{"compound": "orthorhombic ordered Ga0.5Al0.5As", "space_group": "Pmc2_1, #26", "system": "neutral Al-on-Ga antisite defect (Al_Ga), 32-site supercell", "method": "r2SCAN meta-GGA", "calculated maximum gap around the Fermi energy [eV]": 1.350, "calculated HOMO-LUMO energy gap ΔEHL [eV]": 1.350}
{"compound": "monoclinic ordered InSe0.75S0.25", "space_group": "Cm, #8", "method": "PBE+D3(BJ)", "me* [m0]": 0.08}
{"compound": "(010)-oriented monoclinic ordered GeSe0.5Te0.5 surface", "space_group": "Cm, #8", "system": "12.1 Å thin film", "method": "r2SCAN meta-GGA", "conduction band minimum below the vacuum level [eV]": 4.15}
{"compound": "L12 PtAu3", "space_group": "Pm-3m", "method": "DFT (PBE)", "ΔEf [eV/atom]": 0.05}
{"compound": "Hf2ZrSe3Te3", "space_group": "P3m1", "system": "Sn substituting for Hf (site 2 of 2), 1 in 8", "method": "r2SCAN meta-GGA", "average DOS within approximately ±0.4 eV of the Fermi level [states/eV per atom]": 0.181}
{"compound": "(0001)-oriented trigonal SrCd2As2 surface", "space_group": "P-3m1, #164", "system": "22.0 Å thin film", "method": "HSEsol", "calculated band gap Eg [eV]": 0.96}
{"compound": "monoclinic NaLaZn2Cd2P4", "space_group": "Pm, #6", "method": "DFT-LDA", "directional harmonic mean hole mass ⟨1/mh*⟩⁻¹ [m0]": 0.225}
{"compound": "In3GaPSb3", "space_group": "Pmm2", "system": "neutral Ga vacancy, 32-atom cell, from the pure elements", "method": "r2SCAN meta-GGA", "remark": "doubtful: it includes the strain energy of another functional's geometry", "E_f [eV]": 2.44}
{"compound": "(110)-oriented tetragonal Ti2AgCu surface", "space_group": "P4mm, #99", "system": "8.9 Å thin film", "method": "DFT (PBEsol)", "vacuum work function [eV]": 4.42}
{"compound": "TiMo2RuN2", "space_group": "Imm2", "system": "(100) surface, 8.3 Å film", "method": "DFT (PBEsol)", "E_surf [J m⁻²]": 1.96}
{"compound": "cubic CsKAgGaF6", "space_group": "F-43m, #216", "method": "r2SCAN meta-GGA", "calculated maximum gap around the Fermi energy [eV]": 2.918, "calculated HOMO-LUMO energy gap ΔEHL [eV]": 2.918}
{"compound": "(11-20)-oriented 2H-ScCuO2 surface", "system": "8.0 Å thin film", "measured": "bulk ScCuO2 (phase not stated): optical gap = 3.3 eV", "method": "HSEsol", "calculated band gap Eg [eV]": 3.41}
{"compound": "rhombohedral ordered Ge1.5Si1.5N4", "space_group": "R3, #146", "system": "O at the N position (O_N) (next to 3 Ge), 1 of 16 replaced", "method": "DFT (PBEsol)", "a-axis lattice constant [Å]": 9.435, "lattice parameter c [Å]": 5.767, "mean dopant-site bond length (CN = 3) [Å]": 1.885, "relative change in volume per atom [%]": 1.529}
{"compound": "HgZnSSe", "space_group": "R3m", "system": "(11-20) surface, 4.1 Å film", "method": "DFT-LDA", "E_surf [J m⁻²]": 0.46}
{"compound": "NbAs", "space_group": "I41md", "system": "(110) surface, 7.3 Å film", "method": "SCAN", "remark": "doubtful: it includes the strain energy of another functional's geometry", "E_surf [J m⁻²]": 2.03}
{"compound": "monoclinic ordered W1.5Mo0.5SO3", "space_group": "Cm, #8", "method": "r2SCAN meta-GGA", "me* [m0]": 0.74}
{"compound": "orthorhombic platinum digermanide (PtGe2)", "space_group": "Pnnm, #58", "system": "As at the Ge position (As_Ge), 1 of 16 replaced", "method": "DFT (PBEsol)", "a-axis lattice constant [Å]": 5.726, "lattice constant b [Å]": 6.222, "lattice parameter c [Å]": 2.942, "mean dopant-site bond length (CN = 4) [Å]": 2.517, "relative change in volume per atom [%]": 0.156}
{"compound": "monoclinic ordered Al0.75Ga0.25P0.875Sb0.125", "space_group": "Cm, #8", "method": "DFT (PBE)", "ΔEf [eV/atom]": -0.48}
{"compound": "trigonal ordered Mg0.25Hg0.75S", "space_group": "P3m1, #156", "method": "DFT (PBEsol)", "V/N [Å^3/atom]": 24.7}
{"compound": "trigonal Tl9Sb2AsS9", "space_group": "P3m1, #156", "method": "MACE-MPA-0 (machine-learned potential)", "VRH shear modulus G [GPa]": 4.76, "E_Hill [GPa]": 12.59, "maximum phonon frequency at Γ (simulation cell) [cm⁻¹]": 344.5, "ΔE_mix vs. R3m Tl3AsS3 and R3m Tl3SbS3 [meV atom⁻¹]": 2.472}
{"compound": "(001)-oriented B1 sodium bromide surface", "system": "9.1 Å thin film", "measured": "bulk NaBr (NaCl structure, Fm-3m): band gap = 7.5 eV", "method": "r2SCAN meta-GGA", "calculated band gap Eg [eV]": 5.02}
{"compound": "(100)-oriented monoclinic Mn2Fe2Co surface", "space_group": "C2/m, #12", "system": "17.2 Å thin film", "method": "r2SCAN meta-GGA", "average DOS within approximately ±0.2 eV of the Fermi level [states/eV per atom]": 0.735, "spin polarization near the Fermi level [%]": 24.74, "highest spin magnetic moment among all atomic sites [μB]": 3.520}
{"compound": "tetragonal indium bismuthide (InBi)", "space_group": "P4/nmm, #129", "system": "(001) surface, 4.9 Å thin film", "method": "PW91", "vacuum work function [eV]": 4.53}
{"compound": "orthorhombic hafnium oxide (HfO2)", "space_group": "Pca2_1, #29", "system": "(010) surface, 10.1 Å thin film", "method": "HSE06@PBE", "ionization potential [eV]": 8.25}